DFT results

monoclinic HfMo<sub>11</sub>Ge<sub>4</sub> (space group #9), large pair separation; PET-OMAD-S (machine-learned potential); energy of the pair relative to the two isolated defects: -0.028 eV
In2Ta2CO7 (space group P-1), close pair; r²SCAN; energy of the pair relative to the two isolated defects: -5.162 eV
RuNi3InSi7 (space group P1), close pair; optPBE-vdW (remark: doubtful: it includes the strain energy of another functional's geometry); energy of the pair relative to the two isolated defects: -0.302 eV
triclinic Pd<sub>3</sub>Nb<sub>6</sub>S<sub>16</sub>Br<sub>2</sub> (space group #1), large pair separation; r²SCAN (remark: doubtful: it includes the strain energy of another functional's geometry); energy of the pair relative to the two isolated defects: -0.196 eV
monoclinic Be<sub>8</sub>PO<sub>7</sub> (space group #8), large pair separation; r²SCAN (remark: doubtful: the cell, or its vacuum, may be too small for this result); energy of the pair relative to the two isolated defects: -1.550 eV
monoclinic Sr<sub>4</sub>Zn<sub>3</sub>SF<sub>13</sub> (space group #6), closely spaced impurity pair; vdW-DF-cx (remark: doubtful: it includes the strain energy of another functional's geometry); energy of the pair relative to the two isolated defects: -0.953 eV
triclinic NaHg<sub>5</sub>S<sub>6</sub> (space group #1), large pair separation; r2SCAN+rVV10 (remark: doubtful: the cell, or its vacuum, may be too small for this result); energy of the pair relative to the two isolated defects: -0.258 eV
monoclinic Ga<sub>5</sub>SnP<sub>2</sub>As<sub>2</sub>Sb<sub>2</sub> (space group #8), middle one of the dopant pairs; HSE (remark: doubtful: it includes the strain energy of another functional's geometry); energy of the pair relative to the two isolated defects: -0.026 eV
triclinic Ag<sub>4</sub>Cd<sub>2</sub>Sn<sub>2</sub>Te<sub>7</sub>Se (space group #1), closely spaced impurity pair; revPBE0 (remark: doubtful: it includes the strain energy of another functional's geometry); energy of the pair relative to the two isolated defects: -0.011 eV
tetragonal In<sub>2</sub>B<sub>25</sub>P<sub>27</sub> (space group #119), middle one of the dopant pairs; GGA-PBEsol; energy of the pair relative to the two isolated defects: -0.760 eV
YTa7Se4 (space group Imm2), far pair; LDA (remark: doubtful: it includes the strain energy of another functional's geometry); energy of the pair relative to the two isolated defects: -2.537 eV
monoclinic Mg<sub>7</sub>CdRh<sub>4</sub> (space group #5), middle one of the dopant pairs; LDA (remark: doubtful: it includes the strain energy of another functional's geometry); energy of the pair relative to the two isolated defects: 0.021 eV
monoclinic Nb<sub>6</sub>CS<sub>7</sub> (space group #6), large pair separation; GFN1-xTB (tight binding) (remark: doubtful: it includes the strain energy of another functional's geometry); energy of the pair relative to the two isolated defects: 0.069 eV
triclinic Cu<sub>10</sub>In<sub>5</sub>B<sub>5</sub>Se<sub>18</sub>Br<sub>2</sub> (space group #1), large pair separation; GGA-PBEsol; energy of the pair relative to the two isolated defects: -0.832 eV
triclinic GaSn<sub>7</sub>Si<sub>6</sub>Ge<sub>10</sub> (space group #1), large pair separation; GGA-PBEsol (remark: doubtful: the cells may differ in a second way, such as a distortion that only some of them made, so their differences needn't come from the stated change); energy of the pair relative to the two isolated defects: 0.121 eV
monoclinic In<sub>2</sub>Ga<sub>13</sub>Al<sub>9</sub>N<sub>15</sub>P<sub>9</sub> (space group #8), middle one of the dopant pairs; HSE (remark: doubtful: it includes the strain energy of another functional's geometry); energy of the pair relative to the two isolated defects: -1.500 eV
Cd9Hg6Te2Se13 (space group Cm), far pair; GGA-PBEsol; energy of the pair relative to the two isolated defects: -0.126 eV
Ag25Ge2 (space group R-3m), far pair; OFR2 (remark: doubtful: it includes the strain energy of another functional's geometry); energy of the pair relative to the two isolated defects: -0.004 eV
monoclinic Cr<sub>15</sub>Sb (space group #8), middle one of the dopant pairs; r2SCAN+rVV10 (remark: doubtful: it includes the strain energy of another functional's geometry); energy of the pair relative to the two isolated defects: -0.209 eV
Te3Se8IO3 (space group P1), middle pair; N12 (remark: doubtful: it includes the strain energy of another functional's geometry); energy of the pair relative to the two isolated defects: -1.268 eV
triclinic Zr<sub>2</sub>Sc<sub>16</sub>As<sub>6</sub>P<sub>9</sub>S<sub>3</sub> (space group #1), closely spaced impurity pair; r²SCAN (remark: doubtful: the reference from which the result counts may be unsound); energy of the pair relative to the two isolated defects: -0.223 eV
rhombohedral Al<sub>27</sub>Cu<sub>2</sub>Ni<sub>16</sub> (space group #160), large pair separation; PET-MAD-S 1.6 (machine-learned potential); energy of the pair relative to the two isolated defects: 0.023 eV
tetragonal Yb<sub>8</sub>AlPt<sub>7</sub>Bi<sub>8</sub> (space group #115), large pair separation; r²SCAN (remark: doubtful); energy of the pair relative to the two isolated defects: 0.082 eV
triclinic W<sub>3</sub>AgRh<sub>8</sub> (space group #1), large pair separation; GGA-PBEsol; energy of the pair relative to the two isolated defects: 0.031 eV